Computed values

- rhombohedral Co5Pd3 (space group R3m), spins ferromagnetic: GGA-PBEsol magnetic moment 1.21 μB per atom
- anti-ThCr2Si2-type Dy2BiO2: GGA-PBEsol magnetic moment 1.96 μB per atom
- Fe6Sc2N (space group P4/mmm): PBEsol+SOC magnetic moment 1.05 μB per atom
- D03 trimanganese silicide, +0.5% uniaxial strain along [111]: GGA-PBEsol (remark: doubtful) magnetic moment 0.27 μB per atom
- cubic InCr4NiSe8 (space group F-43m), +2.25% uniaxial strain along [001], other dimensions held: GGA-PBEsol (remark: doubtful) magnetic moment 0.78 μB per atom
- orthorhombic Na3PuO4 (space group Fmmm), +3.6% biaxial strain in the (001) plane, other dimensions held: SOGGA magnetic moment 0.38 μB per atom
- cubic Ba2LaCoO6 (space group Fm-3m): GAM magnetic moment 0.20 μB per atom
- tetragonal IrCo4 (space group I4/m): LDA magnetic moment 1.03 μB per atom
- tetragonal manganese distannide (space group I4/mcm), +2.4% uniaxial strain along [001]: SCAN magnetic moment 0.83 μB per atom
- orthorhombic Na2FeSnS4 (space group Fmm2): HSE magnetic moment 0.00 μB per atom
- tetragonal CrFePt6 (space group P4/mmm): LDA magnetic moment 0.82 μB per atom
- orthorhombic MnFe2Al3 (space group Cmmm), at 6 GPa: WC magnetic moment 0.51 μB per atom
- hexagonal W2MoCrN4 (space group P-62m): BEEF-vdW magnetic moment 0.12 μB per atom
- tetragonal Co5PtNi2 (space group I4/mmm): r²SCAN magnetic moment 1.42 μB per atom
- trigonal Ni2Mn (space group P-3m1): GGA-PBEsol (remark: not the ground state) magnetic moment 1.08 μB per atom
- cubic Mn3Ge (space group Pm-3m): GGA-PBEsol magnetic moment 1.25 μB per atom; vs experimental value: Mn3Ge (D0_22, I4/mmm): saturation moment per atom = 0.23 μB (298 K, composition Mn3.4Ge)